Computed values

Formula  Symmetry  Functional  Remark  Result
BaYAuSe2S  Cmcm  r²SCAN+rVV10  -  band gap pressure coefficient -26.4 meV/GPa; calculated band-gap deformation potential dE_g/d ln V 1.53 eV; B 57.8 GPa
K2Co3V2O8(OH)2  C2/m  r²SCAN+U  -  band gap pressure coefficient -22.9 meV/GPa; calculated band-gap deformation potential dE_g/d ln V 1.52 eV; calculated logarithmic volume derivative of the minimum direct bandgap 1.48 eV; normalized volume derivative of the magnetic moment, (V/M)(dM/dV) 0.06; B 66.6 GPa
BiAl2S4  P4/nnc  r2SCAN  -  band gap pressure coefficient -1.9 meV/GPa; calculated band-gap deformation potential dE_g/d ln V 0.04 eV; calculated logarithmic volume derivative of the minimum direct bandgap -0.14 eV; B 23.6 GPa
In3AsS3  Cm  r²SCAN+rVV10  -  band gap pressure coefficient 89.4 meV/GPa; calculated band-gap deformation potential dE_g/d ln V -2.76 eV; calculated logarithmic volume derivative of the minimum direct bandgap -1.94 eV; B 30.9 GPa
MoTe4Br  P-1  r²SCAN+rVV10  -  band gap pressure coefficient -70.9 meV/GPa; calculated band-gap deformation potential dE_g/d ln V 1.50 eV; calculated logarithmic volume derivative of the minimum direct bandgap 0.71 eV; B 21.1 GPa
C26H29HgNO3  P1  r²SCAN+rVV10  -  band gap pressure coefficient -69.9 meV/GPa; calculated band-gap deformation potential dE_g/d ln V 0.74 eV; calculated logarithmic volume derivative of the minimum direct bandgap 0.45 eV; B 10.6 GPa
Ba3Ga3NbSi2O14  P321  r2SCAN  -  band gap pressure coefficient 34.6 meV/GPa; calculated band-gap deformation potential dE_g/d ln V -3.42 eV; calculated logarithmic volume derivative of the minimum direct bandgap -3.18 eV; B 98.8 GPa
SrAgAlF6  P-31c  r2SCAN  -  band gap pressure coefficient 7.6 meV/GPa; calculated band-gap deformation potential dE_g/d ln V -0.42 eV; calculated logarithmic volume derivative of the minimum direct bandgap -0.42 eV; B 55.6 GPa
NaBiCr2O8  I-4m2  r2SCAN  -  band gap pressure coefficient 10.9 meV/GPa; calculated band-gap deformation potential dE_g/d ln V -0.83 eV; calculated logarithmic volume derivative of the minimum direct bandgap -1.47 eV; B 75.8 GPa
Mg8B5N10I  Imma  r2SCAN  -  band gap pressure coefficient 34.6 meV/GPa; calculated band-gap deformation potential dE_g/d ln V -2.70 eV; calculated logarithmic volume derivative of the minimum direct bandgap -2.70 eV; B 77.9 GPa
Ca3FeAlZr2SiO12  I-42d  r²SCAN+U  -  band gap pressure coefficient 6.1 meV/GPa; calculated band-gap deformation potential dE_g/d ln V -0.81 eV; calculated logarithmic volume derivative of the minimum direct bandgap -0.80 eV; normalized volume derivative of the magnetic moment, (V/M)(dM/dV) 0.02; B 133 GPa
Ruddlesden-Popper Sr3Mn2O7  -  r²SCAN+U  -  band gap pressure coefficient 29.4 meV/GPa; calculated band-gap deformation potential dE_g/d ln V -4.46 eV; calculated logarithmic volume derivative of the minimum direct bandgap -4.46 eV; normalized volume derivative of the magnetic moment, (V/M)(dM/dV) 0.43; B 152 GPa
trigonal FeGa2S4  -  r²SCAN+rVV10  -  band gap pressure coefficient -9.0 meV/GPa; calculated band-gap deformation potential dE_g/d ln V 0.36 eV; calculated logarithmic volume derivative of the minimum direct bandgap 0.11 eV; normalized volume derivative of the magnetic moment, (V/M)(dM/dV) 0.05; B 39.5 GPa
Cs8Au3Br4  C2/m  r²SCAN+rVV10  -  band gap pressure coefficient -52.3 meV/GPa; calculated band-gap deformation potential dE_g/d ln V 0.56 eV; calculated logarithmic volume derivative of the minimum direct bandgap 0.23 eV; normalized volume derivative of the magnetic moment, (V/M)(dM/dV) -0.01; B 10.7 GPa
SrAg2GeS4  I222  r2SCAN  -  band gap pressure coefficient -18.1 meV/GPa; calculated band-gap deformation potential dE_g/d ln V 0.81 eV; calculated logarithmic volume derivative of the minimum direct bandgap 1.71 eV; B 45.0 GPa
C8H6Cl4CuN4  P21/c  r²SCAN+rVV10  -  band gap pressure coefficient -20.1 meV/GPa; calculated band-gap deformation potential dE_g/d ln V 0.32 eV; calculated logarithmic volume derivative of the minimum direct bandgap 0.31 eV; normalized volume derivative of the magnetic moment, (V/M)(dM/dV) 0.07; B 16.1 GPa
Ba4CoTaO8  Cmmm  r²SCAN+U  -  band gap pressure coefficient -0.1 meV/GPa; calculated band-gap deformation potential dE_g/d ln V 0.01 eV; calculated logarithmic volume derivative of the minimum direct bandgap -0.20 eV; normalized volume derivative of the magnetic moment, (V/M)(dM/dV) 0.03; B 101 GPa
CrH16C8O2Br2  P-1  r²SCAN+rVV10  -  band gap pressure coefficient -125 meV/GPa; calculated band-gap deformation potential dE_g/d ln V 2.04 eV; calculated logarithmic volume derivative of the minimum direct bandgap 2.04 eV; normalized volume derivative of the magnetic moment, (V/M)(dM/dV) 0.08; B 16.3 GPa
Ba3Se2S  Immm  r²SCAN+rVV10  -  band gap pressure coefficient -36.9 meV/GPa; calculated band-gap deformation potential dE_g/d ln V 1.56 eV; calculated logarithmic volume derivative of the minimum direct bandgap 2.14 eV; B 42.4 GPa
CaTeF6  Fm-3m  r2SCAN  -  band gap pressure coefficient 2.0 meV/GPa; calculated band-gap deformation potential dE_g/d ln V -0.11 eV; calculated logarithmic volume derivative of the minimum direct bandgap -0.11 eV; B 56.7 GPa
Cd4SeS3  R3m  r²SCAN+rVV10  -  band gap pressure coefficient 33.8 meV/GPa; calculated band-gap deformation potential dE_g/d ln V -2.04 eV; calculated logarithmic volume derivative of the minimum direct bandgap -2.04 eV; B 60.5 GPa
K2Pb(OH)6  R-3  r2SCAN  -  band gap pressure coefficient 26.4 meV/GPa; calculated band-gap deformation potential dE_g/d ln V -0.97 eV; calculated logarithmic volume derivative of the minimum direct bandgap -0.97 eV; B 36.8 GPa
Sr2Fe(CN)2  Ibam  r2SCAN  -  band gap pressure coefficient 0.5 meV/GPa; calculated band-gap deformation potential dE_g/d ln V -0.05 eV; calculated logarithmic volume derivative of the minimum direct bandgap -0.64 eV; B 98.7 GPa
K2YNb5O15  Cmmm  r2SCAN  -  band gap pressure coefficient 16.3 meV/GPa; calculated band-gap deformation potential dE_g/d ln V -2.87 eV; calculated logarithmic volume derivative of the minimum direct bandgap -1.93 eV; B 176 GPa
X1-Er2SiO5  -  r2SCAN  4f levels left out  band gap pressure coefficient 28.0 meV/GPa; calculated band-gap deformation potential dE_g/d ln V -3.91 eV; calculated logarithmic volume derivative of the minimum direct bandgap -3.27 eV; B 139 GPa
Ba8P4OF2  I4/mmm  r²SCAN+rVV10  -  band gap pressure coefficient -24.3 meV/GPa; calculated band-gap deformation potential dE_g/d ln V 1.14 eV; calculated logarithmic volume derivative of the minimum direct bandgap 1.14 eV; B 46.9 GPa
FeNbO4  C2/m  r²SCAN+U  -  band gap pressure coefficient -3.0 meV/GPa; calculated band-gap deformation potential dE_g/d ln V 0.53 eV; calculated logarithmic volume derivative of the minimum direct bandgap -0.11 eV; normalized volume derivative of the magnetic moment, (V/M)(dM/dV) 0.09; B 177 GPa
gamma-Zn3(PO4)2  -  r2SCAN  -  band gap pressure coefficient 21.6 meV/GPa; calculated band-gap deformation potential dE_g/d ln V -1.59 eV; calculated logarithmic volume derivative of the minimum direct bandgap -2.57 eV; B 73.8 GPa
Ca2TaN3  Cmce  r2SCAN  -  band gap pressure coefficient -5.4 meV/GPa; calculated band-gap deformation potential dE_g/d ln V 0.45 eV; calculated logarithmic volume derivative of the minimum direct bandgap 0.45 eV; B 82.3 GPa
CuInSeS  I212121  r2SCAN  -  band gap pressure coefficient 43.0 meV/GPa; calculated band-gap deformation potential dE_g/d ln V -2.89 eV; calculated logarithmic volume derivative of the minimum direct bandgap -2.89 eV; B 67.1 GPa
KAlP2O7  P21/c  r2SCAN  -  band gap pressure coefficient 60.0 meV/GPa; calculated band-gap deformation potential dE_g/d ln V -4.14 eV; calculated logarithmic volume derivative of the minimum direct bandgap -5.31 eV; B 68.9 GPa
SrSn4Se5  Immm  r²SCAN+rVV10  -  band gap pressure coefficient -64.3 meV/GPa; calculated band-gap deformation potential dE_g/d ln V 3.42 eV; calculated logarithmic volume derivative of the minimum direct bandgap 2.68 eV; B 53.1 GPa